First-principles data

Compound, Symmetry, Case, Method, Remark, (+2/+1) double donor level above the valence band [eV], (+2/+1) double donor level below the conduction band [eV], (+1/0) donor level above the valence band [eV], (+1/0) donor level below the conduction band [eV]
aluminum vanadate, No. 2, "O vacancy, crystallographic site 2i, (x, y, z) = (0.16, 0.37, 0.67)", HSE06, further charges may be stable, 1.86, 2.86, 3.76, 0.96